First-principles data

AgSbTe (C2/m, no. 12) by r2SCAN+rVV10 -> electronic density of states at the Fermi level N(EF) 0.33 per eV per atom
SrCa2Ir (Pnma) by r²SCAN -> electronic density of states at the Fermi level N(EF) 0.55 per eV per atom
V8C3N2 (C2/m, no. 12) by r²SCAN -> electronic density of states at the Fermi level N(EF) 0.66 per eV per atom
La2In8Sn (P4/mmm, no. 123) by r²SCAN -> electronic density of states at the Fermi level N(EF) 0.49 per eV per atom
Ba2Pt6AlGe (C2/m, no. 12) by r²SCAN -> electronic density of states at the Fermi level N(EF) 0.34 per eV per atom
K2Cr2TiTe6 (C2/m, no. 12) by r2SCAN+rVV10 -> electronic density of states at the Fermi level N(EF) 0.079 per eV per atom
BaPdP2 (Cmcm, no. 63) by r²SCAN -> electronic density of states at the Fermi level N(EF) 0.31 per eV per atom
ScAg3 (Pm-3n, no. 223) by r²SCAN -> electronic density of states at the Fermi level N(EF) 0.063 per eV per atom
SrMg9In3 (C2/m, no. 12) by r²SCAN -> electronic density of states at the Fermi level N(EF) 0.36 per eV per atom
ordered Mg7Ga0.5Al0.5 (P-6m2, no. 187) by r²SCAN -> electronic density of states at the Fermi level N(EF) 0.37 per eV per atom
Mg2Au8Sn (Immm, no. 71) by r²SCAN -> electronic density of states at the Fermi level N(EF) 0.29 per eV per atom
Ti5NbFe6 (Immm, no. 71) by r²SCAN -> electronic density of states at the Fermi level N(EF) 0.57 per eV per atom
Ti6MoRu (I4/mmm, no. 139) by r²SCAN -> electronic density of states at the Fermi level N(EF) 0.83 per eV per atom
La3Ga2Ge4 (C2/m, no. 12) by r²SCAN -> electronic density of states at the Fermi level N(EF) 0.38 per eV per atom
Co2NiP (I-4, no. 82) by r²SCAN -> electronic density of states at the Fermi level N(EF) 0.46 per eV per atom
La2AuSi (P21/m) by r²SCAN -> electronic density of states at the Fermi level N(EF) 1.09 per eV per atom
Ba6As2IBr3 (C2/m, no. 12) by r2SCAN+rVV10 -> electronic density of states at the Fermi level N(EF) 0.36 per eV per atom
UTaN2 (Pnma, no. 62) by r²SCAN -> electronic density of states at the Fermi level N(EF) 0.43 per eV per atom
CeRu4B4 (I4_1/acd, no. 142) by r²SCAN -> electronic density of states at the Fermi level N(EF) 0.13 per eV per atom
Rh2CuZn3 (Cmmm) by r²SCAN -> electronic density of states at the Fermi level N(EF) 0.17 per eV per atom
Mg3CrRh4 (P4/mmm, no. 123) by r²SCAN -> electronic density of states at the Fermi level N(EF) 0.43 per eV per atom
PrGa6 (P4/nbm, no. 125) by r²SCAN -> electronic density of states at the Fermi level N(EF) 0.13 per eV per atom
Ni5Cu5Zn2 (C2/m) by r²SCAN -> electronic density of states at the Fermi level N(EF) 0.52 per eV per atom
Y2Ni4Ga3 (Cmce) by r²SCAN -> electronic density of states at the Fermi level N(EF) 0.55 per eV per atom
VPd15In4 (P4/mmm, no. 123) by r²SCAN -> electronic density of states at the Fermi level N(EF) 0.63 per eV per atom
MgPdAg (Cm, no. 8) by r²SCAN -> electronic density of states at the Fermi level N(EF) 0.23 per eV per atom
Ta4AlB (P4/mcc) by r²SCAN -> electronic density of states at the Fermi level N(EF) 0.45 per eV per atom
Ti3PSe3 (I4_132, no. 214) by r²SCAN -> electronic density of states at the Fermi level N(EF) 0.27 per eV per atom
HfPd2Pt5 (Fmmm) by r²SCAN -> electronic density of states at the Fermi level N(EF) 0.87 per eV per atom
Mg6Pd10Cu (P-31m, no. 162) by r²SCAN -> electronic density of states at the Fermi level N(EF) 0.30 per eV per atom
Ca3PtZn (P2_1/c, no. 14) by r²SCAN -> electronic density of states at the Fermi level N(EF) 0.62 per eV per atom
ZrRh4Zn2In (P4/mmm) by r²SCAN -> electronic density of states at the Fermi level N(EF) 0.20 per eV per atom